SiTe (P63/mmc) was studied in rev-vdW-DF2, where its density of states N(E) averaged over approximately E_F ± 0.2 eV equals 0.280 states/eV per atom, its avg. Fermi velocity v_F equals 7.240 10⁵ m/s and its ΔE relative to Cmc21 equals 249.2 meV per atom.
Within SCAN, Sc₂PC (R3̄m) (in the Sc₂PO lattice) is found to have a density of states N(E) averaged over approximately E_F ± 0.2 eV of 0.525 states/eV per atom and an avg. Fermi velocity v_F of 5.095 10⁵ m/s.
Ti2WGe2Si4 (C222) was studied in DFT-r2SCAN, where its density of states N(E) averaged over approximately E_F ± 0.2 eV equals 0.270 states/eV per atom.
Within DFT-HSE06, Mg₂LaPd₂ (I4/mmm) is found to have a density of states N(E) averaged over approximately E_F ± 0.2 eV of 0.413 states/eV per atom.
Within DFT-r2SCAN, CaZn₂Al (R3̄m) (in the CaCu₂Al lattice) is found to have a density of states N(E) averaged over approximately E_F ± 0.2 eV of 0.397 states/eV per atom, an avg. Fermi velocity v_F of 7.449 10⁵ m/s, a Drude ħω_p (rms average over x, y and z) of 5.984 eV, an in-plane Drude plasma frequency of 6.417 eV, a c-axis Drude plasma frequency of 5.005 eV and a directionally averaged resistivity–mean free path product of 11.60 10⁻¹⁶ Ω m².
Within DFT-PBEsol, Zr₄TiZn (P4/mmm) is found to have a density of states N(E) averaged over approximately E_F ± 0.2 eV of 1.176 states/eV per atom, a shear modulus (VRH average) of 33.29 GPa, a polycrystalline Young's modulus (Hill) of 90.12 GPa, an elastic stiffness constant C11 of 146.7 GPa, an elastic stiffness constant C12 of 63.01 GPa and an elastic stiffness constant C13 of 93.79 GPa.
Within r2SCAN+SOC, ordered Ta₀.₅Nb₀.₅MoP₂ (Amm2) is found to have a density of states N(E) averaged over approximately E_F ± 0.2 eV of 0.446 states/eV per atom.
Within DFT-r2SCAN, CaYPd₄Al₂ (P6̄m2) is found to have a density of states N(E) averaged over approximately E_F ± 0.2 eV of 0.479 states/eV per atom.
Within r2SCAN+SOC, Zr4GeC2As (P-6m2) is found to have a density of states N(E) averaged over approximately E_F ± 0.2 eV of 0.356 states/eV per atom.
Within HSEsol, Ta₃Nb₄ (I4/mmm) ((110) plane strained biaxially by +1.5%) is found to have a density of states N(E) averaged over approximately E_F ± 0.2 eV of 1.138 states/eV per atom, an E_strained − E_unstrained of 3.462 meV per atom and an average in-plane stress (σ_xx + σ_yy)/2 (tensile > 0) of 2.309 GPa.
Nb₄C₃N (P4/mmm) (in the Hf₄C₃N lattice) was studied in HSE12, where its density of states N(E) averaged over approximately E_F ± 0.2 eV equals 0.350 states/eV per atom.
Within r2SCAN+rVV10, Ni3S (Cmcm) is found to have a density of states N(E) averaged over approximately E_F ± 0.2 eV of 0.821 states/eV per atom.
L12 Ni₃In was studied in DFT-PBEsol, where its density of states N(E) averaged over approximately E_F ± 0.2 eV equals 1.035 states/eV per atom, its avg. Fermi velocity v_F equals 2.305 10⁵ m/s, its electron spin polarization in an energy window around E_F equals -46.23 % and its maximum local spin moment equals 0.247 μ_B.
Within DFT-PBEsol, K₂CuCl (Cmcm) is found to have a density of states N(E) averaged over approximately E_F ± 0.2 eV of 0.223 states/eV per atom, a shear modulus (VRH average) of 8.06 GPa, a polycrystalline Young's modulus (Hill) of 20.25 GPa, a polycrystalline Poisson's ratio ν (Hill average) of 0.256, a speed of sound (longitudinal, polycrystalline) of 3.245 km s⁻¹ and a v_t (polycrystal) of 1.858 km s⁻¹.
Zr3S2Se2Te2 (P3m1) was studied in DFT (LDA), where its density of states N(E) averaged over approximately E_F ± 0.2 eV equals 0.259 states/eV per atom.
HfNbC₂ (R3̄m) ((112̄0) plane strained biaxially by +1%) was studied in DFT (LDA) (remark: doubtful: the average over energy may be far from the value at the Fermi level itself, and can even change the other way), where its density of states N(E) averaged over approximately E_F ± 0.2 eV equals 0.316 states/eV per atom.